First-principles data

compound	symmetry	case	theory	remark	result
CaCuAs	P63/mmc	at 600 K	r²SCAN	-	lattice thermal conductivity (a) 3.1 W/(m K); lattice thermal conductivity (b) 3.1 W/(m K); lattice thermal conductivity (c) 1.6 W/(m K)
Ca2MnAlO5	Ima2	-	r²SCAN	-	site moments (Mn) 3.28 μB
CsInAl2I8	R-3, No. 148	-	r2SCAN+rVV10	-	highest phonon frequency 361 cm-1; highest longitudinal phonon frequency at gamma 361 cm-1
BaSr5S6	C2/m	at 300 K	r2SCAN+rVV10	-	frequency below which heat is carried (50%) 48 cm-1; frequency below which heat is carried (90%) 128 cm-1
Ca6ZrSe8	Fm-3m	-	r2SCAN and r2SCAN+rVV10	-	highest polar longitudinal frequency 269 cm-1
Cu2InCrO4	P-3m1	-	r2SCAN+U	-	mean on site force constant (Cu) 173 N/m; mean on site force constant (In) 323 N/m; mean on site force constant (Cr) 294 N/m; mean on site force constant (O) 237 N/m
AlRhF6	R-3, No. 148	valence-band holes	HSE06 + SOC	The holes are so heavy that they may hop rather than move in bands, which the calculation assumes	Seebeck coefficient at 900 K (doping 1e+18 per cm³) 886 μV/K; Seebeck coefficient at 900 K (doping 1e+19 per cm³) 687 μV/K; Seebeck coefficient at 900 K (doping 1e+20 per cm³) 489 μV/K; Seebeck coefficient at 900 K (doping 1e+21 per cm³) 289 μV/K
CoP2O6	C2/c, No. 15	-	r2SCAN+U	-	mean phonon frequency 524 cm-1; Debye temperature of the mean phonon frequency 1006 K; widest phonon gap 94 cm-1; zero point energy 97.5 meV/atom; isochoric specific heat at 298 K 0.651 J/(g K)
TcP3	Pnma, No. 62	-	r²SCAN	-	static dielectric constant 30.2
HfNH	F-43m, No. 216	-	r²SCAN	-	rms displacement along one axis at 298 K (Hf) 0.058 Å; rms displacement along one axis at 298 K (N) 0.064 Å; rms displacement along one axis at 298 K (H) 0.126 Å
NbP2S8	P-4n2, No. 118	-	r²SCAN	-	refractive indices for light polarised (across c) 2.323; refractive indices for light polarised (along c) 1.954
KGa(SO4)2	C2/m	-	r²SCAN	-	mean phonon frequency (K) 111 cm-1; mean phonon frequency (Ga) 227 cm-1; mean phonon frequency (S) 697 cm-1; mean phonon frequency (O) 524 cm-1
Sr3Ga2P4	C2/c	-	r²SCAN	-	rms displacement along one axis at 0 K (Sr) 0.046 Å; rms displacement along one axis at 0 K (Ga) 0.043 Å; rms displacement along one axis at 0 K (P) 0.052 Å
Mg2FePtO6	R3	-	r2SCAN+U	-	mean on site force constant (Mg) 149 N/m; mean on site force constant (Fe) 225 N/m; mean on site force constant (Pt) 707 N/m; mean on site force constant (O) 203 N/m
C6H3KN2O4	Cc, No. 9	-	r2SCAN and r2SCAN+rVV10	-	static dielectric constant 21.8
Rb3TlIn2O6	C2/m, No. 12	T = 300 K	r²SCAN	-	lattice thermal conductivity (a) 5.0 W/(m K); lattice thermal conductivity (b) 4.7 W/(m K); lattice thermal conductivity (c) 4.0 W/(m K)
C15 HfCo2	Fd-3m, No. 227	-	r²SCAN	-	rms displacement along one axis at 0 K (Hf) 0.032 Å; rms displacement along one axis at 0 K (Co) 0.038 Å
FeP2TeO8	P-1, No. 2	-	r2SCAN+U and HSE06	-	static dielectric constant 8.6
Pr2NCl3	Ibam, No. 72	n-type conduction	r2SCAN + SOC	-	highest power factor over relaxation time (300 K) 15 ×10¹⁰ W/(m K² s); highest power factor over relaxation time (600 K) 33 ×10¹⁰ W/(m K² s); highest power factor over relaxation time (900 K) 43 ×10¹⁰ W/(m K² s)
Ba2Sr2Fe4O11	Cmmm, No. 65	T = 600 K	r2SCAN+U	-	frequency below which heat is carried (50%) 62 cm-1; frequency below which heat is carried (90%) 332 cm-1
CuPdZr2F11	C2/m, No. 12	-	r²SCAN	-	formation energy -3.11 eV/atom
La2CuRhO6	R-3, No. 148	-	r²SCAN	without LO-TO splitting	highest zone-center phonon 566 cm-1
CsEr2Ag3Te5	Cmcm, No. 63	-	r2SCAN+rVV10	-	highest phonon frequency 155 cm-1; highest longitudinal phonon frequency at gamma 155 cm-1; mean phonon frequency 89 cm-1; Debye temperature of the mean phonon frequency 172 K; widest phonon gap 0 cm-1; zero point energy 16.6 meV/atom
BaZnCl4	Pnna, No. 52	-	r2SCAN+rVV10	-	highest phonon frequency 318 cm-1; highest longitudinal phonon frequency at gamma 317 cm-1; mean phonon frequency 146 cm-1; Debye temperature of the mean phonon frequency 279 K; widest phonon gap 69 cm-1; zero point energy 27.1 meV/atom
Sr5Si2N6	C2/c, No. 15	-	r²SCAN	-	highest polar longitudinal frequency 889 cm-1
Sc5Bi4Te	I4/m, No. 87	-	r²SCAN	-	resistivity at 300 K 25.0 μΩ cm
Zr3Ni4Bi2Sb2	I-42m, No. 121	-	r²SCAN	-	largest longitudinal e 0.11 C/m²; largest longitudinal d 0.9 pC/N; largest shear d 1.8 pC/N; size of hydrostatic d 0.0 pC/N; largest longitudinal g 4.5 mV m/N; largest thickness coupling k2 0.0 %
Ba3ZrNb2O9	P-3m1, No. 164	-	r²SCAN	-	rms displacement along one axis at 298 K (Ba) 0.079 Å; rms displacement along one axis at 298 K (Zr) 0.055 Å; rms displacement along one axis at 298 K (Nb) 0.054 Å; rms displacement along one axis at 298 K (O) 0.081 Å
D03 Ta3W	-	-	r²SCAN	-	mean linear thermal expansion at 300 K 6.0 ppm/K; mean linear thermal expansion from 300 to 1000 K 6.4 ppm/K; fully quasi harmonic thermal expansion at 300 K 6.2 ppm/K; electrons part of thermal expansion 0.1 ppm/K; mean Gruneisen parameter at 300 K 1.74; thermal pressure at 300 K 4.1 MPa/K
Sr5Nb4O15	P-3c1, No. 165	-	r²SCAN	-	percent change of axes for 1 percent of volume (a) 0.25; percent change of axes for 1 percent of volume (c) 0.49
Ba2Zn2AsPO	Cm, No. 8	T = 300 K	r²SCAN	-	lattice thermal conductivity within one 100 nm grain (a) 1.7 W/(m K); lattice thermal conductivity within one 100 nm grain (b) 2.2 W/(m K); lattice thermal conductivity within one 100 nm grain (c) 1.4 W/(m K)
YAgSeS	P21, No. 4	valence-band holes	r2SCAN + SOC	-	highest power factor over relaxation time (300 K) 3.0 ×10¹⁰ W/(m K² s); highest power factor over relaxation time (600 K) 13 ×10¹⁰ W/(m K² s); highest power factor over relaxation time (900 K) 30 ×10¹⁰ W/(m K² s)